compound & case & functional & result \\
\hline
exit-channel complex of the gas-phase Ta(CH$_{3}$)$_{3}$Cl$_{2}$ + Zn(C$_{2}$H$_{5}$)$_{2}$ → Ta(C$_{2}$H$_{5}$)(CH$_{3}$)$_{2}$Cl$_{2}$ + Zn(C$_{2}$H$_{5}$)(CH$_{3}$) ligand exchange & total electron spin 0 & ωB97X-D3(BJ) & Ta–C separation for the bond that undergoes scission in the reaction 4.68 angstrom; Mayer bond order of the reaction's scissile Ta–C bond 0.00; Zn–C separation for the bond that undergoes scission in the reaction 3.71 angstrom; Mayer bond order of the reaction's scissile Zn–C bond 0.00; Ta–C separation for the bond created by the reaction 2.14 angstrom; tantalum-carbon bond order from Mayer analysis for the bond that the reaction forms 1.06 \\
product complex of the gas-phase protolysis TaCp(CO)4 + HBr → TaBr(CO)4 + CpH & total electron spin 0 & ωB97X-D3(BJ) & Ta–C separation for the bond that undergoes scission in the reaction 2.31 angstrom; Mayer bond order of the reaction's scissile Ta–C bond 2.41; H–Br separation for the bond that undergoes scission in the reaction 2.87 angstrom; Mayer bond order of the reaction's scissile H–Br bond 0.00; Ta–Br separation for the bond created by the reaction 2.68 angstrom; tantalum-bromine bond order from Mayer analysis for the bond that the reaction forms 0.78 \\